LAK with a full core hole on r2SCAN geometries run on amorphous indium gallium zinc oxide with an atomic ratio of In:Ga:Zn = 4:1:1, O atom (of a hydroxyl; neighbours In at 2.17 Å (which has 5 O), In at 2.24 Å (6 O), In at 2.33 Å (6 O); H at 0.977 Å; 0.98 Å from the defect) at interstitial H (charge +1; as a hydroxyl; nearest metals In at 2.5 Å, In at 2.6 Å, In at 2.8 Å, Ga at 3.1 Å and In at 3.1 Å) (remark: such values missed their lab check; a learned potential made the glass) finished: defect-induced shift of the same atom's O K-edge onset = 2.26 eV, defect-induced shift of the same atom's O K-edge absorption centroid = 0.76 eV
r2SCAN with half a core hole run on InGaZnO₄ (amorphous, low density, 4.75 g/cm³), O atom (neighbours Zn at 1.89 Å (which has 3 O), Ga at 1.92 Å (4 O), Ga at 2.13 Å (5 O), In at 2.22 Å (5 O); 1.81 Å from the defect) at an O vacancy (charge +2; the missing O was bonded to 1 In, 1 Ga and 2 Zn; nearest metals Zn at 2.0 Å, Ga at 2.1 Å, Zn at 2.1 Å, In at 2.9 Å and Zn at 3.1 Å) (remark: such values missed their lab check; a learned potential made the glass) finished: defect-induced shift of the same atom's O K-edge onset = 0.82 eV, defect-induced shift of the same atom's O K-edge absorption centroid = 0.35 eV
LAK with a full core hole on r2SCAN geometries run on a-In-Ga-O (cation ratio In:Ga = 1:1), O atom (neighbours Ga at 1.87 Å (which has 4 O), Ga at 1.88 Å (4 O), Ga at 1.91 Å (3 O); 3.16 Å from the defect) at an O vacancy (charge 0; the missing O was bonded to 2 In and 1 Ga; nearest metals Ga at 1.5 Å, In at 1.7 Å, In at 2.7 Å, Ga at 3.1 Å and Ga at 3.2 Å) (remark: such values missed their lab check; a learned potential made the glass) finished: defect-induced shift of the same atom's O K-edge onset = -0.28 eV, defect-induced shift of the same atom's O K-edge absorption centroid = 0.22 eV
LAK with a full core hole on r2SCAN geometries run on amorphous indium gallium zinc oxide with an atomic ratio of In:Ga:Zn = 2:1:1, O atom (neighbours Zn at 1.98 Å (which has 5 O), In at 2.02 Å (5 O), In at 2.15 Å (6 O); 3.02 Å from the defect) at an O vacancy (charge 0; the missing O was bonded to 2 In and 1 Ga; nearest metals Ga at 1.6 Å, In at 1.9 Å, In at 2.6 Å, Zn at 2.7 Å and Zn at 2.9 Å) (remark: such values missed their lab check; a learned potential made the glass) finished: defect-induced shift of the same atom's O K-edge onset = -0.48 eV, defect-induced shift of the same atom's O K-edge absorption centroid = -0.07 eV
LAK with a full core hole on r2SCAN geometries run on amorphous In-Ga-Zn oxide (In:Ga:Zn = 5:1:3), O atom (neighbours Ga at 1.84 Å (which has 4 O), Ga at 1.91 Å (3 O), In at 2.16 Å (6 O); 3.09 Å from the defect) at an O vacancy (charge 0; the missing O was bonded to 2 In, 1 Ga and 1 Zn; nearest metals Ga at 1.7 Å, Zn at 1.7 Å, In at 2.5 Å, In at 3.0 Å and Ga at 3.5 Å) (remark: such values missed their lab check; a learned potential made the glass) finished: defect-induced shift of the same atom's O K-edge onset = -0.17 eV, defect-induced shift of the same atom's O K-edge absorption centroid = 0.05 eV
LAK with a full core hole on r2SCAN geometries run on amorphous indium gallium zinc oxide with an atomic ratio of In:Ga:Zn = 4:2:3, O atom (neighbours Ga at 1.81 Å (which has 4 O), Ga at 1.85 Å (4 O), Zn at 2.13 Å (4 O), In at 2.35 Å (6 O); 3.1 Å from the defect) at an O vacancy (charge +2; the missing O was bonded to 1 In, 1 Ga and 2 Zn; nearest metals Zn at 2.3 Å, Zn at 2.3 Å, Ga at 2.9 Å, Ga at 3.2 Å and In at 3.7 Å) (remark: such values missed their lab check; a learned potential made the glass; includes a lasting rearrangement of the glass) finished: defect-induced shift of the same atom's O K-edge onset = 0.06 eV, defect-induced shift of the same atom's O K-edge absorption centroid = -0.11 eV
r2SCAN with a full core hole run on amorphous In-Ga-Zn oxide (In:Ga:Zn = 5:1:6), O atom (neighbours Ga at 1.97 Å (which has 5 O), Zn at 2.06 Å (5 O), In at 2.11 Å (5 O), In at 2.24 Å (6 O); 2.59 Å from the defect) at an O vacancy (charge 0; the missing O was bonded to 3 In and 1 Zn; nearest metals In at 1.5 Å, Zn at 1.8 Å, In at 2.3 Å, In at 2.9 Å and Zn at 3.3 Å) (remark: such values missed their lab check; a learned potential made the glass) finished: defect-induced shift of the same atom's O K-edge onset = -0.50 eV, defect-induced shift of the same atom's O K-edge absorption centroid = -0.16 eV
r2SCAN with half a core hole run on amorphous In-Ga-Zn oxide (In:Ga:Zn = 1:3:2), O atom (of a hydroxyl; neighbours Zn at 2.03 Å (which has 5 O), In at 2.11 Å (6 O), Zn at 2.23 Å (6 O); H at 0.967 Å; 0.97 Å from the defect) at interstitial H (charge +1; as a hydroxyl; nearest metals Zn at 2.4 Å, In at 2.4 Å, Zn at 2.5 Å, Zn at 2.7 Å and Zn at 2.7 Å) (remark: such values missed their lab check; a learned potential made the glass) finished: defect-induced shift of the same atom's O K-edge onset = 2.03 eV, defect-induced shift of the same atom's O K-edge absorption centroid = 1.34 eV
r2SCAN with half a core hole run on amorphous indium gallium zinc oxide with an atomic ratio of In:Ga:Zn = 2:1:2, O atom (neighbours Zn at 2.00 Å (which has 4 O), Zn at 2.03 Å (4 O), In at 2.08 Å (4 O), In at 2.20 Å (5 O); 2.93 Å from the defect) at an O vacancy (charge 0; the missing O was bonded to 2 In and 2 Zn; nearest metals Zn at 1.8 Å, In at 1.9 Å, Zn at 2.2 Å, In at 2.5 Å and In at 2.9 Å) (remark: such values missed their lab check; a learned potential made the glass; it may ionize in a larger cell) finished: defect-induced shift of the same atom's O K-edge onset = 0.26 eV, defect-induced shift of the same atom's O K-edge absorption centroid = 0.04 eV
LAK with a full core hole on r2SCAN geometries run on a-In-Zn-O (cation ratio In:Zn = 1:1), O atom (of a hydroxyl; neighbours In at 2.12 Å (which has 5 O), In at 2.16 Å (5 O), Zn at 2.46 Å (5 O); H at 1.040 Å; 1.04 Å from the defect) at interstitial H (charge +1; as a hydroxyl; nearest metals Zn at 2.4 Å, In at 2.5 Å, Zn at 2.6 Å, In at 2.7 Å and Zn at 2.7 Å) (remark: such values missed their lab check; a learned potential made the glass; includes a lasting rearrangement of the glass) finished: defect-induced shift of the same atom's O K-edge onset = 1.63 eV, defect-induced shift of the same atom's O K-edge absorption centroid = 1.50 eV
LAK with a full core hole on r2SCAN geometries run on a-In-Ga-O (cation ratio In:Ga = 3:1), O atom (neighbours Ga at 1.84 Å (which has 4 O), In at 2.08 Å (5 O), In at 2.13 Å (5 O); 2.16 Å from the defect) at an O vacancy (charge +2; the missing O was bonded to 4 In; nearest metals In at 2.3 Å, In at 2.3 Å, In at 2.5 Å, In at 3.0 Å and In at 3.2 Å) (remark: such values missed their lab check; a learned potential made the glass; includes a lasting rearrangement of the glass) finished: defect-induced shift of the same atom's O K-edge onset = -0.18 eV, defect-induced shift of the same atom's O K-edge absorption centroid = -0.38 eV
r2SCAN with half a core hole run on amorphous In₂O₃ (a-In₂O₃), O atom (of a hydroxyl; neighbours In at 2.19 Å (which has 5 O), In at 2.25 Å (5 O), In at 2.54 Å (6 O); H at 0.978 Å; 0.98 Å from the defect) at interstitial H (charge +1; as a hydroxyl; nearest metals In at 2.6 Å, In at 2.6 Å, In at 2.6 Å, In at 3.1 Å and In at 3.5 Å) (remark: such values missed their lab check; a learned potential made the glass) finished: defect-induced shift of the same atom's O K-edge onset = 2.32 eV, defect-induced shift of the same atom's O K-edge absorption centroid = 1.38 eV
r2SCAN with half a core hole run on amorphous indium gallium zinc oxide with an atomic ratio of In:Ga:Zn = 1:3:6, O atom (neighbours Ga at 1.90 Å (which has 4 O), Zn at 1.96 Å (3 O), Zn at 2.03 Å (5 O), Zn at 2.07 Å (3 O); 2.93 Å from the defect) at an O vacancy (charge 0; the missing O was bonded to 1 Ga and 3 Zn; nearest metals Ga at 1.6 Å, Zn at 1.6 Å, Zn at 1.9 Å, Zn at 2.5 Å and Zn at 3.3 Å) (remark: such values missed their lab check; a learned potential made the glass) finished: defect-induced shift of the same atom's O K-edge onset = -0.44 eV, defect-induced shift of the same atom's O K-edge absorption centroid = -0.04 eV
LAK with a full core hole on r2SCAN geometries run on amorphous In-Ga-Zn oxide (In:Ga:Zn = 3:1:1), O atom (neighbours Ga at 1.83 Å (which has 4 O), Zn at 2.02 Å (4 O), In at 2.22 Å (5 O), In at 2.41 Å (6 O); 3.08 Å from the defect) at an O vacancy (charge +2; the missing O was bonded to 2 In, 1 Ga and 1 Zn; nearest metals Zn at 2.1 Å, In at 2.5 Å, In at 2.5 Å, Ga at 2.7 Å and In at 3.5 Å) (remark: such values missed their lab check; a learned potential made the glass; includes a lasting rearrangement of the glass) finished: defect-induced shift of the same atom's O K-edge onset = 0.23 eV, defect-induced shift of the same atom's O K-edge absorption centroid = -0.24 eV
r2SCAN with a full core hole run on amorphous indium gallium zinc oxide with an atomic ratio of In:Ga:Zn = 1:1:4, O atom (neighbours Ga at 1.85 Å (which has 4 O), Zn at 1.99 Å (4 O), Zn at 2.06 Å (4 O), Zn at 2.40 Å (4 O); 2.82 Å from the defect) at an O vacancy (charge 0; the missing O was bonded to 2 Ga and 1 Zn; nearest metals Ga at 1.4 Å, Ga at 1.6 Å, Zn at 1.7 Å, Ga at 3.1 Å and Ga at 3.5 Å) (remark: such values missed their lab check; a learned potential made the glass) finished: defect-induced shift of the same atom's O K-edge onset = -0.17 eV, defect-induced shift of the same atom's O K-edge absorption centroid = -0.12 eV
r2SCAN with half a core hole run on amorphous indium gallium zinc oxide with an atomic ratio of In:Ga:Zn = 10:1:1, O atom (neighbours In at 2.11 Å (which has 6 O), In at 2.12 Å (4 O), Zn at 2.13 Å (4 O), In at 2.28 Å (3 O); 3.35 Å from the defect) at an O vacancy (charge 0; the missing O was bonded to 3 In; nearest metals In at 1.3 Å, In at 1.9 Å, In at 2.5 Å, In at 3.6 Å and In at 3.6 Å) (remark: such values missed their lab check; a learned potential made the glass; includes a lasting rearrangement of the glass) finished: defect-induced shift of the same atom's O K-edge onset = 0.08 eV, defect-induced shift of the same atom's O K-edge absorption centroid = -0.35 eV
r2SCAN with half a core hole run on amorphous indium gallium zinc oxide with an atomic ratio of In:Ga:Zn = 2:2:1, hydroxyl's O at interstitial H (charge +1) (remark: such values missed their lab check; a learned potential made the glass; some sites include a lasting rearrangement of the glass) finished: avg. O K-edge XAS ΔE_onset (16 sites, ref. same atom without defect) = 1.99 eV, lowest value over 16 sites of the oxygen K-edge X-ray absorption onset shift, referenced to the same atom without the defect = 1.13 eV, maximum signed shift among 16 sites of the O K-edge NEXAFS onset from that of the same atom in the defect-free cell = 2.91 eV, variability (1 SD) of the O K-edge absorption threshold shift across 16 sites = 0.48 eV, E_onset(defect) − E_onset(defect-free) for the O K edge of the same atom, averaged over the 3 sites bound to 1 Ga and 1 Zn = 2.11 eV, E_onset(defect) − E_onset(defect-free) for the O K edge of the same atom, averaged over the 3 sites bound to 1 In and 1 Ga = 1.30 eV
r2SCAN with a full core hole run on amorphous In-Ga-Zn oxide (In:Ga:Zn = 3:1:2), O atom (of a hydroxyl; neighbours Zn at 2.01 Å (which has 6 O), In at 2.18 Å (5 O), In at 2.36 Å (6 O); H at 0.967 Å; 0.97 Å from the defect) at interstitial H (charge +1; as a hydroxyl; nearest metals Zn at 2.4 Å, In at 2.5 Å, Ga at 2.6 Å, Ga at 2.9 Å and In at 2.9 Å) (remark: such values missed their lab check; a learned potential made the glass; includes a lasting rearrangement of the glass) finished: defect-induced shift of the same atom's O K-edge onset = 1.69 eV, defect-induced shift of the same atom's O K-edge absorption centroid = 0.71 eV
r2SCAN with half a core hole run on amorphous Ga2O3, O atom (neighbours Ga at 1.95 Å (which has 3 O), Ga at 1.97 Å (5 O), Ga at 2.00 Å (4 O), Ga at 2.10 Å (5 O); 2.22 Å from the defect) at an O vacancy (charge 0; the missing O was bonded to 3 Ga; nearest metals Ga at 1.6 Å, Ga at 1.6 Å, Ga at 1.9 Å, Ga at 3.4 Å and Ga at 3.5 Å) (remark: such values missed their lab check; a learned potential made the glass) finished: defect-induced shift of the same atom's O K-edge onset = -1.16 eV, defect-induced shift of the same atom's O K-edge absorption centroid = -0.49 eV